DFT results

## 2D SnSiTe₂ (SnS prototype), top Si+Te, bottom Sn+Te, relaxed from a polar initial structure
LDA results
remark: not checked against measurements; another form is lower than the polar one
length of the armchair lattice vector: 4.401 angstrom
zigzag lattice constant: 4.243 angstrom
height difference h between the uppermost and lowermost atomic planes: 2.94 angstrom
armchair-axis polar displacement δ of the metal atoms: 0.258 angstrom
2D polarization (in-plane): 300 pC/m
electrostatic potential step ΔV (upper minus lower vacuum): -0.442 V